According to DFT-PBE, the neutral O self-interstitial (O_i) in α-cristobalite germania (No. 92) (24-atom simulation cell, Ge-rich chemical potentials) has an E_f of 4.06 eV.
At the optB86b-vdW level, a neutral Hf-on-Ti antisite defect (HfTi) in a sheet of ordered Hf0.5Ti0.5S2 (36-atom cell, chemical potentials of the pure elements) (remark: doubtful: it includes the strain energy of another functional's geometry) shows an E_f of -0.89 eV.